First-principles data

We ran r²SCAN on the (110) facet of chalcopyrite zinc tin arsenide (thickness t = 8.3 Å) and found that its ionisation energy is 5.10 eV. We ran HSE on a two-dimensional (2D) nanosheet of HfS6Zr2 and found that its ionisation energy is 6.95 eV. When a two-dimensional (2D) nanosheet of GeS2Se4Sn2 is calculated with HSE (remark: doubtful), the ionisation energy is 6.26 eV. We ran optB86b-vdW on the (010) facet of aluminum niobate (#65) (thickness t = 9.9 Å) and found that its ionisation energy is 7.25 eV. We ran PW91 on the (010) facet of AlAs3Ga2 (#44) (thickness t = 6.1 Å) and found that its ionisation energy is 5.17 eV. When a two-dimensional (2D) nanosheet of GaInO2 (#160) (3-layer stack) is calculated with DFT-LDA (remark: doubtful), the ionisation energy is 5.66 eV. When a sheet of Bi2Te2Se (R-3m) (1 layer) is calculated with PBE+D3(BJ), the ionisation energy is 5.34 eV. When a (11-20) film of SrMg2CO (about 8 Å thick (on the ordered crystal's own axes), with Pb for the outermost Sr) is calculated with PBE+rVV10L, the ionisation energy is 3.93 eV. When the (100) surface of GaB2N3 (Imm2) (5.4 Å film) is calculated with HSE06@PBE, the ionisation energy is 6.73 eV. We ran HSE on a two-dimensional (2D) nanosheet of Ga2SeTe (#164) (3-layer stack) (remark: doubtful) and found that its ionisation energy is 5.19 eV. When the (11-20) facet of Al2CS (#156) (thickness t = 6.9 Å) is calculated with HSE06@PBE, the ionisation energy is 5.43 eV. When the (010) facet of scandium(III) sulfide (#12) (thickness t = 5.5 Å) is calculated with GGA-PBEsol, the ionisation energy is 5.28 eV. When the (11-20) facet of AsGa3PSb (#156) (thickness t = 8.1 Å) is calculated with DFT-LDA, the ionisation energy is 5.08 eV. When the (11-20) facet of 15R-zinc sulfide (thickness t = 7.6 Å) is calculated with r²SCAN, the ionisation energy is 6.41 eV. As measured, ZnS (phase not stated) has an ionisation energy of 7.5 eV (photothreshold). When a sheet of 4H-SnS2 (P63mc) (1 layer) is calculated with DFT-LDA, the ionisation energy is 6.93 eV. When SnS2 (P-3m1) is measured, the ionisation energy is 6.54 eV. We ran MS2 on a two-dimensional (2D) nanosheet of HfO3Sn and found that its ionisation energy is 5.73 eV. When a Se_S^× center in a sheet of Ga2SSe (48 atoms/cell) is calculated with AM05, the ionisation energy is 5.36 eV. We ran r²SCAN on the (11-20) facet of Cd2MgTe3 (#156) (thickness t = 9.3 Å) and found that its ionisation energy is 5.76 eV. We ran DFT-LDA on the (100) surface of In2AlAs2Sb (Imm2) (8.7 Å film) and found that its ionisation energy is 4.99 eV. When the (11-20) facet of Hg4Se5Zn (#160) (thickness t = 8.7 Å) is calculated with GGA-PBEsol, the ionisation energy is 5.49 eV. When the (001) facet of calcium oxide (thickness t = 4.8 Å) is calculated with HSE06@PBE, the ionisation energy is 5.18 eV. We ran HSE06@PBE on a two-dimensional (2D) nanosheet of In2SSe (#156) (4-layer stack) (remark: doubtful) and found that its ionisation energy is 6.29 eV. We ran GGA-PBE on the (11-20) facet of wurtzite indium phosphide (thickness t = 14.7 Å) and found that its ionisation energy is 5.22 eV. Experiment gives InP (F-43m) an ionisation energy of 5.7 eV (photoemission threshold). When the (10-10) facet of MgO2Zn (#166) (thickness t = 4.3 Å) is calculated with HSE06+D3(BJ), the ionisation energy is 4.96 eV. We ran HSE06@PBE on the (110) facet of zincblende GeSi (film thickness: 15.9 Å, termination: H) and found that its ionisation energy is 4.77 eV. We ran HSE06@PBE on a two-dimensional (2D) nanosheet of Bi3S3SbTe3 (#6) (1 monolayer) (remark: doubtful) and found that its ionisation energy is 5.92 eV. When the (010) facet of Al4As3P (#8) (thickness t = 7.9 Å) is calculated with GGA-PBEsol, the ionisation energy is 5.61 eV. We ran PBE+D3 on a sheet of hexagonal GaTe (P63/mmc) (3 layers) and found that its ionisation energy is 4.69 eV. Experiment gives GaTe (C2/m) an ionisation energy of 4.95 eV. We ran DFT-LDA on a two-dimensional (2D) nanosheet of HfS4Zr (#12) (1 monolayer) and found that its ionisation energy is 6.60 eV. We ran PBE0@PBE on the (11-20) facet of gallium nitride (thickness t = 11.1 Å) and found that its ionisation energy is 7.10 eV. In the lab, GaN (P63mc) shows an ionisation energy of 7.5 eV (p-type; sum of electron affinity and band gap). When a sheet of Ga4TeSeS2 is calculated with GGA-PBEsol (remark: doubtful), the ionisation energy is 5.45 eV. When a two-dimensional (2D) nanosheet of InS2SbTe is calculated with GGA-PBEsol (remark: doubtful), the ionisation energy is 5.97 eV.